Computed values

r2SCAN+rVV10 predicts that polar orthorhombic (Pca21) HfO2 with Y on 12.5% of the cation sites and compensating vacancies on 3.12% of the O sites, with the dopants filling adjacent cation planes in turn, normal to the polar phase's c axis (stress-free, Hf28Y4O62 cell) (remark: not checked against measurements; a more distorted form of the stress-free polar phase is lower) has a direction-averaged optical permittivity of 4.60.
DFT-LDA predicts that tetragonal (P42/nmc) Hf0.5Zr0.5O2 with Y on 6.25% of the cation sites and compensating vacancies on 1.56% of the O sites (clamped to the polar phase's (001) plane at -3% biaxial strain, in its own lowest orientation, one quasi-random Hf15Zr15Y2O63 cell) (remark: not checked against measurements) has a direction-averaged optical permittivity of 5.34.
HSE06 hybrid DFT predicts that P42/nmc tetragonal ZrO2 containing 3.12% scandium and 3.12% vanadium on the metal sites (fully relaxed, single Zr30ScVO64 SQS) (remark: not checked against measurements) has a direction-averaged optical permittivity of 4.75.
DFT (PBEsol) gives monoclinic ZrO2, space group P21/c, with Mg on 3.12% and Nb on 6.25% of cation sites (fully relaxed, single Zr29Nb2MgO64 SQS) (remark: not checked against measurements) a direction-averaged optical permittivity of 5.37.